DFT results

| compound | symmetry | system | functional | remark | result |
|---|---|---|---|---|---|
| reaction [Hf(OH)2(H2O)6]²⁺ + H3PO4 ⇌ [Hf(HPO4)(H2O)6]²⁺ + 2 H2O in aqueous solution | - | ligand, in any protonation state: phosphate | PBE0-D3(BJ)/SMD//B3LYP-D4 with 12 explicit outer waters | not checked against measurements, and ωB97M-V/SMD's mean absolute error on binding constants is 1.8 log units | log_10 K (25 °C) 7.0 |
| OH⁻ formation from gaseous La(OH)3 by electron-induced ion-pair dissociation, leaving La(OH)2⁺ | - | - | B2GP-PLYP-D3(BJ)//ωB97X-D3(BJ) | not checked against measurements | thermochemical threshold at 0 K 8.41 eV |
| CH3N(CH2)CHCHN(CH3)CH3* dissociation to CH3N(CH2)CHCHN(CH2)CH3* + H* on Ni-terminated δ-Ni2Si(100) (cell axes ordered b < a < c) | - | - | RPBE//rev-vdW-DF2 | - | barrier height from the adsorbed reactant to the transition state 0.77 eV |
| niobium arsenide | #109 | freestanding (001) thin film (t = 0.59 nm), 4 atomic layers, unlike faces with the top one Nb-terminated, with 8.3 H atoms/nm² adsorbed in an ordered layer on the top face, 300 K, current along the less conductive in-plane <100> axis, by projection on atomic spheres | DFT-r2SCAN | magnetic here, unlike the bulk, perhaps spuriously; functionals differ widely on its moments; very sensitive to the Fermi level | relative contribution of adsorbed hydrogen to the ballistic conductance 0.3 %; relative contribution of atomic layer 1 from the top (niobium) to the ballistic conductance 51.5 %; relative contribution of atomic layer 2 from the top (arsenic) to the ballistic conductance 5.5 %; relative contribution of atomic layer 3 from the top (niobium) to the ballistic conductance 27.8 %; relative contribution of atomic layer 4 from the top (arsenic) to the ballistic conductance 14.8 % |
| Ti substituting for Si at the coincidence interface of C54 TiSi2(001) with Ta-terminated WC-type TaN(0001) | - | most stable site, one antisite atom per 1.38 nm², matched at 7:19 surface cells, rotated by 4.2°, TaN strained by -1.2% and -1.8%, with a the shortest axis and c the longest | DFT-r2SCAN | an idealized interface, with no sites tried inside the TaN; the host has moments that may be an artifact | smallest Ti-Si interatomic spacing involving the antisite atom 2.46 Å; d_min(Ti-Ti) from the antisite atom 2.59 Å; smallest Ti-Ta interatomic spacing involving the antisite atom 2.75 Å; Bader charge of the Ti antisite 0.98 e; Hirshfeld-derived magnetic moment on the antisite Ti atom 0.00 Bohr magnetons; atomic volume of the Ti antisite from Voronoi tessellation 14.4 Å3 |
| tetragonal polymorph of Hf0.5Zr0.5O2 (P42/nmc) with cerium replacing 12.5% of the host cations | - | clamped to the polar phase's (111) plane at -2% biaxial strain, in its own lowest orientation, one quasi-random Hf14Zr14Ce4O64 cell | r2SCAN+rVV10 | the tetragonal cell is distorted, and is tetragonal only on average | effective coordination number of O 3.3; mean bond length of oxygen atoms 2.153 Å |
| bare Co(0001) surface | - | reaction EtOH → OEt* + H* (by O-H scission; EtOH = ethanol), 0.84 nm² cell, gas at 10 Pa | transition-state theory on optB88-vdW//r2SCAN+rVV10 | r2SCAN+rVV10 missed its lab check on sticking probabilities; assumes that the H is carried off; with estimated vibrations | log10 of net reaction events per site per second at 150 °C, disregarding competing reactions 0.6; log10 of net reaction events per site per second at 250 °C, disregarding competing reactions 0.7; log10 of net reaction events per site per second at 350 °C, disregarding competing reactions 0.7; log10 of net reaction events per site per second at 450 °C, disregarding competing reactions 0.8 |
| electron-induced heterolytic cleavage of gas-phase AsH into the As cation and the H anion | - | - | B2GP-PLYP-D3(BJ)//ωB97X-D3(BJ) | not checked against measurements; an atom's spin-orbit lowering may be too small | thermochemical threshold at 0 K 11.85 eV |
| the gas-phase reaction Ge(NMe2)(OiPr)3 → Ge(OiPr)3 + NMe2 | - | - | a collision-limit estimate on PBE0-D3(BJ) | not checked against measurements | upper limit of log10 k∞ (k∞ in s⁻¹) at 200 °C -12.8; upper limit of log10 k∞ (k∞ in s⁻¹) at 300 °C -7.0; upper limit of log10 k∞ (k∞ in s⁻¹) at 400 °C -2.9 |
| SiO2(101) (α-cristobalite, single SiOH: 4.9 nm⁻²) | - | N atom (in a molecule with no bond to the surface; bonded to C and N; accepting an H bond from O) of intact adsorbed 1,2,4-triazole, coverage 0.61 per nm² | r2SCAN+rVV10 | - | bond length d(N-C) 1.32 Å; bond distance R(N–N) 1.35 Å; H···acceptor distance of the hydrogen bond accepted from O 1.82 Å; Δz above the uppermost heavy atom of the adsorbate-free surface 1.5 Å |
| HNO3 adsorbed on hydroxylated α-Al2O3(0001), with 15.3 bridging OH per nm² | - | coverage 0.73 per nm², intact | rev-vdW-DF2//r2SCAN+rVV10 | not checked against measurements | E_ads (negative for stable adsorption) -0.97 eV |
| m-hafnium oxide | - | F–F complex (F_O–F_O), in its lowest form at each charge | DFT-HSE06 | not checked against measurements | (0/-1) thermodynamic transition level above the valence band edge 5.49 eV; pressure coefficient of the energy separation from the VBM up to the (0/-1) level 10 meV/GPa; pressure coefficient of the (0/-1) transition level relative to the conduction band, as depth below the CBM -9 meV/GPa |
| ZrO2 (polar orthorhombic Pca2₁) doped with Sr on 6.25% of the cation sublattice and charge-balanced by vacancies on 3.12% of O sites | - | (111) film at -2% biaxial strain, one quasi-random Zr30Sr2O62 cell | DFT-r2SCAN | not checked against measurements | a 5.268 Å; b-axis lattice constant 5.055 Å; c-axis lattice parameter 5.129 Å |
| amorphous In-Ga-Zn oxide (In:Ga:Zn = 3:1:1) | - | O atom (bonded to 4 In; 3.59 Å from the defect) at an O vacancy (charge +2; the missing O was bonded to 2 In and 2 Zn; nearest metals In at 2.2 Å, In at 2.3 Å, Zn at 2.4 Å, Zn at 2.8 Å and Zn at 3.0 Å) | LAK on r2SCAN geometries | such values missed their lab check; a learned potential made the glass | nuclear quadrupole coupling constant C_Q of ¹⁷O 1.36 MHz |
| the gas-phase reaction Al(CH3)3 + SiF(OH)(OSiH3)2 → Al(OSiF(OSiH3)2)(CH3)2 + CH4 | - | second reactant: a molecular model of a silanol beside a fluoride; surface modeled: silica | ωB97X-D3(BJ) | the new group bends back onto the metal, which a surface may not allow | new Al–O bond length in the first product 1.73 Å; Mayer bond order (MBO) of the newly formed Al–O bond in the first product 0.98; partial atomic charge (Hirshfeld) on Al in product 1 0.57 e |
| NH2NH on NH/Mo(110) at a precoverage of 12.5 NH/nm² | - | 1.12 nm² cell | rev-vdW-DF2 | - | net Bader charge of the adsorbate -0.49 e; work function change upon adsorption, ΔΦ 0.06 eV; wavenumber of the stiffest harmonic adsorbate mode 3319 cm-1 |